Relaxed structures from a DFT study of the reaction Ge-Se + HCl → Ge-Cl + H-Se of one molecule with one Ge-Se bond in amorphous GeSe2

They can include metastable forms, forms that only their symmetry keeps from distorting, and reference structures, such as a clean host or a free molecule. Many lattices were held, and may come from another functional. Learned potentials proposed many of the starting structures, and made any amorphous part.

A cell of the film with the gas or its products, at a minimum along the reaction's path (1 Cl, 34 Ge, 1 H and 68 Se atoms), relaxed in r2SCAN+rVV10:
104
Lattice="14.4688 0.1733 -0.3084 0.1747 14.6776 0.3222 -0.3135 0.3205 15.156" pbc="T T T"
Ge 10.199 3.761 -0.046
Se 0.746 5.442 0.178
Ge 1.53 3.18 0.298
Se 11.586 9.053 0.609
Ge 2.48 9.14 0.7
Se 6.387 12.451 0.684
Se 12.224 4.732 0.816
Se 4.104 7.431 0.825
Ge 14.404 0.877 0.911
Ge 4.898 14.347 1.149
Ge 6.892 2.709 1.343
Se 8.219 9.916 1.618
Se 10.284 13.115 1.596
Se 0.361 12.994 1.708
Se 12.251 1.454 1.793
Se 9.196 2.968 1.966
Se 6.107 4.945 1.993
Se 1.526 2.032 2.389
Se 5.718 1.06 2.512
Ge 10.192 8.713 2.511
Se 9.405 6.524 2.795
Se 1.374 9.541 2.766
Ge 11.567 5.55 2.938
Ge 5.656 11.908 2.859
Se 3.72 13.229 2.971
Ge 9.136 11.685 3.092
Se 13.301 7.148 3.188
Se 5.272 9.577 3.192
Ge 11.606 14.233 3.235
Ge 6.16 4.578 4.323
Ge 3.179 9.652 4.287
Se 10.504 10.164 4.352
Se 7.385 12.5 4.434
Se 9.919 0.294 4.585
Se 13.149 13.06 4.598
Se 11.552 3.973 4.726
Se 7.356 2.603 4.91
Se 3.97 3.995 5.125
Ge 13.263 7.607 5.533
Se 2.592 11.59 5.537
Se 14.265 9.754 5.586
Se 7.067 6.411 5.681
Se 3.407 7.78 5.688
Ge 5.313 2.315 6.106
Ge 11.672 13.867 6.306
Se 4.652 14.788 6.333
Se 11.065 7.633 6.41
Ge 10.619 5.329 6.46
Ge 1.5 8.314 6.999
Se 8.338 5.2 7.186
Se 10.574 11.901 7.164
Se 0.286 6.288 7.318
Se 12.534 0.652 7.454
Ge 3.143 11.365 7.833
Ge 10.437 1.889 7.99
Se 5.524 11.542 7.968
Ge 3.292 0.242 8.072
Se 11.819 4.14 8.23
Se 2.106 2.295 8.251
Se 6.013 2.893 8.279
Se 1.795 13.23 8.455
Se 3.49 5.897 8.761
Se 2.207 9.474 8.962
Ge 3.919 3.588 9.1
Se 12.873 9.331 9.061
Ge 9.836 12.353 9.37
Se 8.152 14.021 9.696
Se 8.879 10.259 9.924
Ge 6.05 12.86 9.883
Se 9.905 7.002 10.098
Se 10.873 1.328 10.366
Ge 11.153 5.015 10.461
Se 4.616 14.641 10.45
Se 11.75 12.956 10.653
Se 6.384 6.93 10.798
Ge 12 7.927 10.756
Ge 12.887 10.904 10.835
Ge 4.15 5.971 11.075
Se 7.71 3.472 11.156
Se 13.159 5.942 11.327
Se 4.125 3.611 11.459
Ge 10.018 3.111 11.583
Se 0.61 11.521 11.607
Se 5.79 11.671 11.914
Ge 7.986 10.868 12.046
Se 2.576 7.21 12.338
Ge 7.447 5.497 12.371
Se 11.908 9.513 12.509
Se 7.913 8.909 13.374
Se 9.362 12.228 13.486
Se 10.583 2.297 13.727
Se 9.384 5.98 13.719
Cl 5.897 5.674 13.922
Ge 0.598 11.253 13.951
Se 3.399 0.75 14.134
H 5.389 1.864 14.127
Se -0.194 2.025 14.234
Se 6.836 2.327 14.296
Ge 2.643 6.193 14.544
Se 3.393 3.918 14.646
Se 0.231 8.958 14.558
Se 13.383 12.881 14.594
Ge 9.322 10.242 14.733
Se 2.791 11.511 14.778

A cell of the film after the reaction (1 Cl, 34 Ge, 1 H and 68 Se atoms), relaxed in r2SCAN+rVV10:
104
Lattice="14.4688 0.1733 -0.3084 0.1747 14.6776 0.3222 -0.3135 0.3205 15.156" pbc="T T T"
Ge 10.201 3.756 -0.043
Se 0.742 5.417 0.159
Ge 1.527 3.156 0.289
Se 11.569 9.054 0.616
Ge 2.477 9.118 0.715
Se 6.385 12.471 0.682
Se 12.229 4.73 0.811
Se 4.091 7.404 0.849
Ge 14.398 0.857 0.911
Ge 4.886 14.361 1.128
Ge 6.894 2.716 1.35
Se 8.204 9.911 1.629
Se 10.278 13.108 1.603
Se 0.347 12.974 1.717
Se 12.247 1.445 1.791
Se 9.201 2.962 1.973
Se 6.127 4.962 1.975
Se 1.531 2.007 2.381
Se 5.682 1.082 2.502
Ge 10.181 8.711 2.522
Se 9.415 6.515 2.805
Se 1.369 9.542 2.776
Ge 11.585 5.555 2.933
Ge 5.645 11.928 2.852
Se 3.711 13.249 2.963
Ge 9.123 11.684 3.098
Se 13.312 7.159 3.18
Se 5.259 9.595 3.176
Ge 11.597 14.23 3.24
Ge 6.163 4.598 4.307
Ge 3.178 9.672 4.291
Se 10.483 10.161 4.366
Se 7.373 12.514 4.433
Se 9.917 0.295 4.597
Se 13.14 13.054 4.599
Se 11.579 3.977 4.721
Se 7.354 2.616 4.888
Se 3.972 4.016 5.102
Ge 13.275 7.613 5.526
Se 2.595 11.612 5.538
Se 14.27 9.762 5.591
Se 7.071 6.42 5.677
Se 3.421 7.803 5.694
Ge 5.311 2.336 6.09
Ge 11.669 13.861 6.312
Se 4.657 14.806 6.328
Ge 10.633 5.329 6.448
Se 11.079 7.634 6.408
Ge 1.508 8.324 7.002
Se 8.349 5.197 7.166
Se 10.575 11.895 7.177
Se 0.299 6.294 7.309
Se 12.533 0.642 7.462
Ge 3.146 11.381 7.834
Ge 10.435 1.882 7.991
Se 5.527 11.567 7.96
Ge 3.303 0.26 8.072
Se 2.117 2.314 8.239
Se 11.817 4.134 8.226
Se 6.019 2.923 8.26
Se 1.806 13.248 8.467
Se 3.492 5.918 8.763
Se 2.207 9.492 8.964
Ge 3.926 3.609 9.09
Se 12.875 9.326 9.07
Ge 9.841 12.346 9.386
Se 8.162 14.017 9.719
Se 8.878 10.252 9.931
Ge 6.052 12.866 9.887
Se 9.9 6.997 10.091
Se 10.876 1.323 10.366
Se 4.637 14.667 10.447
Ge 11.143 5.008 10.453
Se 11.753 12.945 10.673
Se 6.392 6.926 10.804
Ge 11.995 7.918 10.757
Ge 12.887 10.891 10.851
Ge 4.153 5.979 11.078
Se 7.703 3.458 11.158
Se 13.15 5.931 11.326
Se 4.12 3.617 11.447
Ge 10.013 3.104 11.581
Se 0.612 11.498 11.624
Se 5.775 11.662 11.908
Ge 7.97 10.858 12.049
Ge 7.448 5.483 12.375
Se 2.586 7.215 12.35
Se 11.906 9.495 12.519
Se 7.895 8.901 13.381
Se 9.342 12.22 13.49
Se 10.595 2.299 13.723
Se 9.379 5.974 13.724
Cl 5.889 5.653 13.918
Ge 0.598 11.229 13.966
Se 3.387 0.742 14.107
H 5.431 1.925 14.086
Se -0.199 1.997 14.232
Se 6.88 2.317 14.309
Ge 2.645 6.173 14.545
Se 3.391 3.892 14.635
Se 0.226 8.936 14.576
Se 13.381 12.862 14.596
Ge 9.301 10.237 14.741
Se 2.792 11.486 14.79

A cell of the film with the gas or its products, at a minimum along the reaction's path (1 Cl, 34 Ge, 1 H and 68 Se atoms), relaxed in r2SCAN+rVV10:
104
Lattice="14.4029 -0.4137 -0.1666 -0.4284 14.7986 0.2895 -0.1702 0.2859 14.8278" pbc="T T T"
Ge 5.564 6.918 0.293
Se 5.427 4.529 0.528
Se 8.938 5.43 0.481
Se 9.073 12.69 0.781
Se 0.715 12.664 0.905
Se 9.651 1.889 0.974
Se 5.651 11.403 1.069
Ge 6.897 13.392 1.312
Se 12.765 5.017 1.447
Ge 3.441 8.202 2.022
Se 13.577 8.866 2.135
Se 5.713 7.757 2.538
Se 0.728 1.443 2.558
Se 1.89 6.535 2.653
Ge 5.11 4.334 2.878
Ge 12.563 6.862 2.917
Se 7.448 -0.107 3.011
Se 11.655 -0.247 3.053
Se 2.582 10.118 3.053
Ge 4.464 11.539 3.111
Se 4.59 1.994 3.162
Se 3.421 13.641 3.222
Se 7.197 4.723 3.954
Se 10.446 7.213 3.984
Ge 2.342 2.044 4.115
Ge 3.32 5.456 4.151
Ge 13.854 -0.132 4.251
Se -0.221 12.707 4.303
Se 6.005 11.023 4.842
Se 13.835 6.39 4.882
Ge 10.442 0.019 5.018
Ge 1.9 13.306 5.068
Se 9.373 2.191 5.239
Se 11.421 3.458 5.209
Ge 6.726 13.249 5.176
Ge 6.402 1.763 5.349
Se 1.905 4.016 5.336
Se 4.379 6.821 5.76
Ge 11.934 7.43 5.851
Se 2.317 0.58 5.971
Ge 6.152 5.21 6.046
Se 12.13 9.796 5.992
Se 8.904 12.83 5.991
Se 1.635 9.962 6.72
Se 5.321 14.414 6.674
Se 12.18 0.323 6.777
Se 2.826 11.968 6.841
Se 5.411 3.2 7.055
Se 7.93 6.353 7.123
Ge 11.789 4.132 7.485
Ge 13.934 10.156 7.528
Se 13.996 3.382 7.941
Se 11.504 6.461 7.961
Se 1.656 6.763 8.183
Se 5.069 8.99 8.191
Se -0.171 12.887 8.213
Se 10.466 11.422 8.637
Ge 12.052 13.126 8.592
Ge 10.802 0.955 8.737
Se 8.635 0.053 8.882
Ge 6.732 7.387 8.88
Se 6.675 11.474 9.046
Se 10.29 3.232 9.085
Ge 3.614 7.52 9.356
Se 13.362 9.151 9.598
Ge 8.658 12.591 9.73
Se 2.359 0.314 9.983
Se 5.239 5.879 9.954
Ge 0.544 7.825 10.019
Se 8.561 8.268 10.114
Ge 0.025 4.335 10.394
Se 11.912 14.603 10.445
Se 2.393 4.118 10.476
Se 5.959 0.113 10.839
Ge 7.342 10.156 10.932
Se 13.56 5.919 11.106
Se 2.501 8.558 11.16
Ge 1.765 2.054 11.5
Se 13.909 2.229 11.815
Se 8.688 11.815 11.979
Ge 3.367 14.569 12.094
Se 9.523 0.508 12.298
Se -0.44 13.437 12.312
Se 5.638 9.408 12.395
Se 7.192 3.432 12.494
Ge 7.21 1.044 12.621
Se 3.32 12.281 12.76
Se 11.016 4.272 12.894
H 1.937 4.871 13.043
Se 3.05 1.389 13.379
Se 7.036 7.724 13.472
Se 11.354 8.007 13.511
Se 0.46 9.807 13.516
Ge 1.093 12.124 13.564
Ge 8.995 3.699 14.026
Cl 1.552 4.86 14.278
Ge 12.98 13.032 14.32
Se 3.369 8.299 14.492
Se 11.397 11.287 14.454
Ge 10.173 0.268 14.563
Se 12.554 0.36 14.636
Ge 11.064 5.935 14.589
Se 6.106 0.665 14.672
Ge 12.866 9.437 14.674

A cell of the film with the gas or its products, at a minimum along the reaction's path (1 Cl, 34 Ge, 1 H and 68 Se atoms), relaxed in r2SCAN+rVV10:
104
Lattice="14.4029 -0.4137 -0.1666 -0.4284 14.7986 0.2895 -0.1702 0.2859 14.8278" pbc="T T T"
Ge 5.549 6.876 0.244
Se 5.366 4.492 0.498
Se 8.929 5.425 0.468
H 1.866 5.031 0.594
Se 9.096 12.688 0.812
Se 0.708 12.657 0.927
Se 9.664 1.891 0.987
Se 5.688 11.401 1.094
Ge 6.922 13.397 1.335
Se 12.734 5.039 1.485
Ge 3.449 8.206 1.971
Se 13.559 8.889 2.143
Se 5.714 7.741 2.479
Se 0.699 1.408 2.594
Se 1.878 6.559 2.645
Ge 5.096 4.31 2.857
Ge 12.533 6.894 2.939
Se 7.457 -0.102 3.036
Se 2.595 10.116 3.016
Ge 4.481 11.537 3.122
Se 4.567 1.978 3.159
Se 3.429 13.634 3.243
Se 11.24 14.512 3.367
Se 7.18 4.713 3.927
Se 10.421 7.256 4.012
Ge 2.325 2.033 4.127
Ge 3.314 5.444 4.128
Ge 13.854 -0.178 4.287
Se -0.192 12.673 4.342
Se 13.803 6.395 4.901
Se 6.01 11.022 4.863
Ge 10.455 0.008 5.038
Ge 1.92 13.304 5.102
Se 9.379 2.183 5.236
Se 11.398 3.477 5.212
Ge 6.728 13.252 5.201
Se 1.876 4.027 5.312
Ge 6.38 1.762 5.351
Se 4.371 6.829 5.72
Ge 11.915 7.459 5.877
Se 2.322 0.586 5.996
Ge 6.134 5.208 6.022
Se 12.136 9.823 5.987
Se 8.903 12.83 6.026
Se 1.638 9.975 6.722
Se 5.318 14.415 6.698
Se 12.199 0.341 6.783
Se 2.85 11.966 6.87
Se 5.374 3.211 7.039
Se 7.93 6.319 7.099
Ge 11.758 4.155 7.494
Ge 13.938 10.178 7.526
Se 13.97 3.425 7.926
Se 11.459 6.48 7.975
Se 5.106 8.983 8.133
Se 1.69 6.772 8.174
Se -0.146 12.901 8.242
Ge 12.081 13.158 8.613
Ge 10.807 0.972 8.741
Se 10.497 11.452 8.662
Se 8.643 0.064 8.912
Ge 6.754 7.383 8.855
Se 6.697 11.478 9.031
Se 10.26 3.243 9.086
Ge 3.644 7.553 9.338
Se 13.343 9.13 9.567
Ge 8.667 12.6 9.742
Se 2.421 0.258 9.985
Se 5.255 5.916 9.979
Ge 0.581 7.859 9.999
Se 8.585 8.276 10.081
Se 12.359 -0.156 10.17
Se 2.458 4.062 10.233
Ge 0.111 4.361 10.365
Se 6.008 0.05 10.865
Ge 7.351 10.148 10.913
Se 13.684 5.933 11.141
Se 2.53 8.684 11.085
Ge 1.878 2.087 11.424
Se 14.037 2.259 11.803
Se 8.682 11.802 11.984
Ge 3.408 14.552 12.115
Se 9.557 0.484 12.322
Se -0.404 13.47 12.327
Se 5.641 9.385 12.363
Se 7.226 3.405 12.483
Ge 7.244 1.018 12.635
Se 3.342 12.279 12.83
Se 11.046 4.272 12.911
Se 3.133 1.444 13.336
Se 7.03 7.688 13.435
Se 11.363 8.007 13.508
Se 0.459 9.814 13.517
Ge 1.1 12.131 13.587
Ge 9.017 3.687 14.025
Ge 12.991 13.046 14.323
Se 3.336 8.229 14.442
Se 11.403 11.3 14.423
Cl 1.245 4.535 14.49
Ge 10.197 0.264 14.59
Ge 11.063 5.943 14.598
Se 12.574 0.372 14.651
Se 6.131 0.663 14.688
Ge 12.864 9.447 14.673

A cell of the film with the gas or its products, at a minimum along the reaction's path (1 Cl, 34 Ge, 1 H and 68 Se atoms), relaxed in r2SCAN+rVV10:
104
Lattice="14.4029 -0.4137 -0.1666 -0.4284 14.7986 0.2895 -0.1702 0.2859 14.8278" pbc="T T T"
Se 12.814 0.014 -0.116
Se 6.492 0.678 0.092
Ge 5.455 6.94 0.261
Se 5.235 4.567 0.539
Se 8.771 5.301 0.466
Se 0.643 12.323 0.858
Se 9.026 12.708 0.931
Se 9.843 1.93 0.998
Se 5.479 11.664 1.022
Ge 6.883 13.53 1.443
Se 12.584 5.069 1.533
Ge 3.376 8.292 1.992
Se 13.492 8.889 2.189
Se 5.656 7.848 2.471
Se 0.626 1.523 2.637
Se 1.822 6.639 2.653
Ge 5.031 4.408 2.893
Ge 12.425 6.927 2.997
Se 2.53 10.193 3.069
Ge 4.372 11.674 3.113
Se 7.439 -0.006 3.164
Se 4.491 2.08 3.205
Se 3.334 13.77 3.272
Se 11.158 14.513 3.43
Se 7.139 4.793 3.922
Ge 3.262 5.57 4.147
Se 10.359 7.381 4.128
Ge 2.25 2.163 4.172
Ge 13.782 -0.093 4.331
Se -0.232 12.77 4.382
Se 5.931 11.125 4.816
Se 13.705 6.356 4.931
Ge 10.35 0.024 5.09
Ge 1.866 13.444 5.153
Se 9.289 2.211 5.284
Se 11.261 3.575 5.258
Se 1.827 4.164 5.35
Ge 6.645 13.329 5.291
Ge 6.32 1.852 5.365
Se 4.359 6.949 5.718
Se 2.23 0.728 6.043
Ge 6.117 5.321 6.015
Ge 11.91 7.521 5.955
Se 12.236 9.878 6.061
Se 8.805 12.868 6.141
Se 12.079 0.384 6.837
Se 5.267 14.537 6.782
Se 2.855 12.21 6.942
Se 1.771 10.128 6.951
Se 5.381 3.333 7.07
Se 7.914 6.453 7.065
Ge 11.64 4.208 7.55
Ge 13.995 10.252 7.655
Se 13.773 3.245 7.898
Se 1.56 7.1 7.939
Se 11.487 6.539 8.068
Se 5.077 9.111 8.153
Se -0.13 13.005 8.349
Se 10.542 11.539 8.739
Ge 12.094 13.271 8.704
Ge 10.72 1.031 8.817
Ge 6.704 7.463 8.826
Se 8.588 0.077 9.098
Se 10.117 3.293 9.117
Se 2.421 3.904 9.105
Se 6.72 11.509 9.116
Ge 3.57 7.604 9.202
Se 13.365 9.219 9.701
Se 5.166 5.932 9.799
Ge 8.693 12.61 9.845
Ge 0.543 7.874 9.955
Se 8.532 8.249 10.12
Se 12.367 0.011 10.225
Ge 0.332 4.21 10.175
Se 2.803 0.695 10.323
H 3.231 3.832 10.339
Se 13.868 5.753 11.033
Ge 7.358 10.141 10.976
Se 2.519 8.522 11.098
Se 5.681 14.208 11.724
Se 8.77 11.717 12.049
Se -0.034 2.809 12.109
Se 13.827 12.834 12.105
Ge 2.166 1.992 12.185
Se 9.605 0.434 12.418
Se 7.259 3.298 12.41
Se 5.611 9.407 12.388
Ge 3.359 14.227 12.39
Cl 3.47 3.744 12.501
Se 3.056 11.869 12.539
Ge 7.281 0.936 12.788
Se 11.013 4.369 12.889
Se 6.927 7.638 13.416
Se 0.163 9.536 13.471
Ge 0.883 11.808 13.468
Se 10.933 8.12 13.781
Se 2.814 0.583 13.95
Ge 9.032 3.618 13.984
Ge 12.963 12.965 14.325
Se 3.259 8.32 14.46
Se 11.297 11.32 14.559
Ge 10.255 0.228 14.677
Ge 10.889 5.949 14.66
Ge 12.676 9.402 14.751

A cell of the film after the reaction (1 Cl, 34 Ge, 1 H and 68 Se atoms), relaxed in r2SCAN+rVV10:
104
Lattice="14.4029 -0.4137 -0.1666 -0.4284 14.7986 0.2895 -0.1702 0.2859 14.8278" pbc="T T T"
Se 12.808 0.006 -0.12
Se 6.49 0.67 0.097
Ge 5.458 6.929 0.238
Se 5.227 4.557 0.52
Se 8.774 5.292 0.478
Se 0.639 12.318 0.865
Se 9.021 12.697 0.932
Se 9.838 1.919 1.008
Se 5.479 11.659 1.019
Ge 6.882 13.523 1.445
Se 12.603 5.057 1.533
Ge 3.385 8.289 1.97
Se 13.515 8.886 2.179
Se 5.662 7.836 2.449
Se 0.642 1.504 2.614
Se 1.831 6.632 2.625
Ge 5.037 4.405 2.876
Ge 12.449 6.925 2.985
Se 2.543 10.18 3.07
Ge 4.378 11.671 3.111
Se 7.443 -0.006 3.162
Se 4.497 2.078 3.194
Se 3.336 13.765 3.263
Se 11.161 14.507 3.426
Se 7.144 4.79 3.903
Ge 3.267 5.572 4.127
Se 10.376 7.374 4.107
Ge 2.254 2.154 4.153
Ge 13.787 -0.087 4.322
Se -0.228 12.773 4.384
Se 5.941 11.129 4.813
Se 13.728 6.375 4.925
Ge 10.36 0.03 5.088
Ge 1.872 13.446 5.148
Se 9.303 2.217 5.286
Se 11.278 3.572 5.259
Se 1.8 4.168 5.304
Ge 6.648 13.335 5.29
Ge 6.315 1.858 5.35
Se 4.359 6.952 5.698
Ge 11.919 7.526 5.94
Se 2.242 0.734 6.033
Ge 6.123 5.328 5.994
Se 12.229 9.885 6.051
Se 8.81 12.877 6.141
Se 12.089 0.399 6.835
Se 5.265 14.544 6.777
Se 1.763 10.135 6.913
Se 2.864 12.204 6.932
Se 5.368 3.346 7.048
Se 7.927 6.469 7.023
Ge 11.656 4.207 7.552
Ge 13.997 10.266 7.634
Se 13.804 3.272 7.923
Se 1.572 7.082 7.935
H 2.121 4.093 8.071
Se 11.497 6.542 8.053
Se 5.087 9.113 8.136
Se -0.122 13.015 8.335
Se 10.556 11.548 8.728
Ge 12.104 13.282 8.694
Ge 10.726 1.035 8.819
Ge 6.726 7.469 8.8
Se 8.594 0.079 9.098
Se 10.128 3.3 9.119
Se 6.733 11.512 9.103
Ge 3.588 7.595 9.186
Se 2.548 4.005 9.487
Se 5.19 5.918 9.746
Se 13.389 9.233 9.685
Ge 8.706 12.612 9.839
Ge 0.551 7.874 9.945
Se 8.559 8.257 10.089
Se 12.375 0.012 10.223
Ge 0.296 4.249 10.227
Se 2.786 0.679 10.344
Se 13.808 5.801 11.033
Ge 7.375 10.136 10.956
Se 2.534 8.499 11.088
Se 5.672 14.202 11.731
Se 8.778 11.713 12.041
Se -0.062 2.814 12.129
Se 13.835 12.835 12.111
Ge 2.155 2.012 12.186
Se 9.6 0.433 12.426
Se 7.246 3.292 12.423
Se 5.623 9.386 12.355
Ge 3.351 14.231 12.409
Cl 3.407 3.789 12.459
Se 3.069 11.871 12.568
Ge 7.274 0.929 12.792
Se 11.006 4.353 12.899
Se 6.933 7.621 13.395
Se 0.163 9.534 13.462
Ge 0.889 11.807 13.475
Se 10.929 8.109 13.802
Se 2.82 0.612 13.96
Ge 9.022 3.607 13.995
Ge 12.96 12.956 14.327
Se 3.266 8.321 14.439
Se 11.295 11.31 14.559
Ge 10.249 0.22 14.684
Ge 10.894 5.933 14.671
Ge 12.681 9.396 14.747
